| Formula | Space group | System | Theory | Theoretical smallest direct gap [eV] | lab value |
|---|---|---|---|---|---|
| rhombohedral CsSbF<sub>6</sub> | No. 148 | - | PBE | 4.968 | - |
| hexagonal InS | No. 194 | sheet, 2 layers | PBE+D3(BJ) | 1.435 | bulk InS (β, orthorhombic): smallest direct gap = 2.58 eV |
| trigonal InGaNAs(11-20) | No. 156 | 7.6 Å film | r2SCAN | 0.773 | - |
| monoclinic Ga<sub>4</sub>AlAs<sub>4</sub>Sb(010) | No. 8 | 6.1 Å film | r2SCAN+rVV10 | 0.569 | - |